According to PBEsol, a CoAu2Zn5(100) slab [I4/mmm] (film 9.8 angstroms in thickness) has a surface energy per unit area of 1.3 J/m².
At the HSE06 level, a neutral Sr vacancy (9-fold site) in Sr3InO [Pmma] (30-atom cell, from the pure elements) (remark: doubtful: it includes the strain energy of another functional's geometry) shows an E_f of 2.2 eV.
At the r2SCAN level, a LaRu2NiGa4(10-10) slab [R-3m] (film 6.0 angstroms in thickness) shows a work function of 3.9 eV.
At the SevenNet-l3i5 (machine-learned potential) level, Sr2Ta2O7 [C2/m] shows an E_f of -3.0 eV atom⁻¹.